DFT results

According to r²SCAN+rVV10 with HSE06 band edges, rhombohedral B<sub>6</sub>P(0001)/hexagonal WSe<sub>2</sub>(0001) has a valence band offset ΔE<sub>v</sub> (positive if lower in the substrate) of -1.26 eV and a conduction band offset ΔE<sub>c</sub> (positive if lower in the substrate) of 0.531 eV.
According to r²SCAN+rVV10, the fcc Rh(110)/monoclinic YTaO<sub>4</sub>(001) interface, lattice match 2 (remark: this method failed a lab check: work of separation) has a work of separation per unit area of 1.50 J m⁻².
At the r²SCAN+rVV10 level, HfNBr on WSi2N4 shows an interlayer adhesion energy of 18.4 meV/Å^2, an interlayer distance of 3.37 Å and an interface dipole energy of 0.0186 eV.
At the r²SCAN+rVV10 level, 1L-Sb<sub>2</sub>Te<sub>2</sub>Se/1L-WSe<sub>2</sub> shows an interlayer adhesion energy of 15.9 meV/Å^2, an interlayer distance of 3.65 Å and an interface dipole energy of 0.0295 eV.